First-principles data

Task: estimate the r2SCAN+rVV10 result for 6-layer WSe₂ in AbA BcB AbA CaC BcB CaC stacking (stacking written from the bottom layer up, anion sites capitalized) (remark: not checked against measurements).
Answer: difference in mean electrostatic potential at the atomic sites (layer 5 minus layer 4, counted from the bottom) 48.1 mV, number of electrons transferred per unit area from layer 4 to layer 5 above it -1.49 ×10¹² cm⁻², difference in mean electrostatic potential at the atomic sites (layer 6 minus layer 5, counted from the bottom) -54.2 mV and number of electrons transferred per unit area from layer 5 to layer 6 above it 1.53 ×10¹² cm⁻²

Q: What does r2SCAN+rVV10 give for a 6-layer stack of BN in Ab Bc Ca Ab Ca Bc stacking (stacking written from the bottom layer up, anion sites capitalized) (remark: not checked against measurements)?
A: The difference in mean electrostatic potential at the atomic sites (layer 5 minus layer 4, counted from the bottom) is -122.5 mV, the number of electrons transferred per unit area from layer 4 to layer 5 above it is 3.24 ×10¹² cm⁻², the difference in mean electrostatic potential at the atomic sites (layer 6 minus layer 5, counted from the bottom) is -143.2 mV and the number of electrons transferred per unit area from layer 5 to layer 6 above it is 3.27 ×10¹² cm⁻².